Hg2Zn3S4Se in Cm, (010) surface, 5.9 Å film
functional: r2SCAN+D4
remark: doubtful: it includes the strain energy of another functional's geometry
E_surf: 0.50 J/m^2

Fe in Fm-3m, (111) surface, 5.9 Å film
functional: rMS-RPBEl
remark: doubtful
work function φ: 4.58 eV
lab value: Fe (bcc, Im-3m): work function = 4.81 eV (single crystal, (111) face, photoemission)